r2SCAN meta-GGA predicts that gadolinium orthoniobate [I41/a, #88] has an energy of formation of -3.41 eV per atom.

r2SCAN meta-GGA predicts that CaCu9Ge4 [I4/mcm, #140] has an energy of formation of -0.15 eV per atom.

r²SCAN+rVV10 gives MnSb2N4H8S4 [C2/c, #15] an energy of formation of -0.30 eV per atom.

r²SCAN+rVV10 predicts that Ni2Te3 [R-3m] has an energy of formation of -0.20 eV per atom.

r²SCAN+rVV10 gives SrCdInCl5 [C2/c] an energy of formation of -1.79 eV per atom.

r2SCAN meta-GGA gives LiLa4AlO8 [Cmmm, #65] an energy of formation of -3.47 eV per atom.

r2SCAN meta-GGA gives silver yttrium double molybdate [C2/m, #12] an energy of formation of -2.32 eV per atom.

r2SCAN meta-GGA gives NaSbP2S6 [P21, #4] an energy of formation of -0.52 eV per atom.

r²SCAN+rVV10 gives KNaGe2Cl6 [C2/c, #15] an energy of formation of -1.45 eV per atom.

r2SCAN meta-GGA predicts that CaLa2Pd9 [P4/mmm] has an energy of formation of -0.72 eV per atom.

r²SCAN+rVV10 predicts that RbCeTeS [R3m, #160] has an energy of formation of -1.87 eV per atom.

r²SCAN+rVV10 gives Rb3PaPo4 [Cmmm, #65] an energy of formation of -0.94 eV per atom.